Simulation summary

formula, system, method, remark, shortest C-Ta bond length between adsorbate and surface [Å]
"hexafluoroacetylacetone (enol) adsorbed on bare θ-TaN(0001), ending in Ta", "coverage 1.12 per nm², intact", rev-vdW-DF2, "the surface is metastable, as it has a lower form; at best metastable, as a reacted form is lower in r2SCAN+rVV10", 2.17